[r2SCAN+rVV10] amorphous HfO2 film surface with an areal OH density of 6.7/nm², reaction Hf(NMe2)4 → HfC8H24N4(H)* (in which the surface's O-H bond parts, with what it took from the surface in brackets; Hf(NMe2)4 = tetrakis(dimethylamido)hafnium) at a full inhibitor layer of benzotriazole (bound by benzotriazole + OH* → C6H4N3* + H2O; 4.2 per nm²), less one molecule per cell,, 1.19 nm² cell (remark: an unconfirmed saddle; one patch of a glass that a learned potential made): Bader charge of the reacting N atom at the transition state = -1.24 e
[r2SCAN+rVV10] Cl/NH-terminated β-Si3N4(0001) (6.0 Cl nm⁻², 6.0 NH nm⁻²), reaction N-H* + RuO4 → N-RuO3(OH)*, 1.50 nm² cell: Bader charge of the reacting N atom at the transition state = -2.21 e, Bader charge of the reacting H atom at the transition state = 0.62 e, Bader charge of the reacting Ru atom at the transition state = 2.34 e, Bader charge of the reacting O atom at the transition state = -0.98 e
[r2SCAN+rVV10] clean W(110), reaction [C3H2N2]H* + HfCl4 → [C3H2N2]HfCl3* + HCl at a full inhibitor layer of imidazole (bound by imidazole → C3H3N2* + ½ H2; 6.1 per nm²), 1.48 nm² cell: Bader charge of the reacting N atom at the transition state = -1.24 e, Bader charge of the reacting H atom at the transition state = 0.36 e, Bader charge of the reacting Hf atom at the transition state = 2.35 e, Bader charge of the reacting Cl atom at the transition state = -0.38 e
[r2SCAN+rVV10] bare Rh(111), reaction [C6H6N]* + Ru(tmm)(CO)3 → [C6H6N]Ru(tmm)(CO)2* + CO (Ru(tmm)(CO)3 = tricarbonyl(trimethylenemethane)ruthenium) at a full inhibitor layer of aniline (bound by aniline → C6H6N* + ½ H2; 3.0 per nm²), 0.99 nm² cell (remark: an unconfirmed saddle; r2SCAN+rVV10's magnetism here may be an artefact): Bader charge of the reacting N atom at the transition state = -1.19 e, Bader charge of the reacting Ru atom at the transition state = 0.90 e, Bader charge of the reacting C atom at the transition state = 1.11 e